1. Mn₂NbHf (I4/mmm): DFT (r2SCAN) plasma frequency 3.34 eV, rms Fermi velocity 3.75 ×10⁵ m/s, resistivity times mean free path 18.2 ×10⁻¹⁶ Ω m², lowest plasma frequency 2.30 eV, highest plasma frequency 3.75 eV, resistivity times mean free path along best axis 15.0 ×10⁻¹⁶ Ω m²